compound  space group  system  method  result
ZnAl<sub>2</sub>SnSb<sub>4</sub>  I-42m, No. 121  -  PET-OMAD-S (machine-learned potential)  bulk modulus 46 GPa
InGaAs<sub>2</sub>  Cm, No. 8  -0.75% biaxial strain in the (001) plane  MACE-MPA-0 (machine-learned potential)  energy relative to the unstrained cell 0.817 meV/atom; mean in-plane stress, positive in tension -0.654 GPa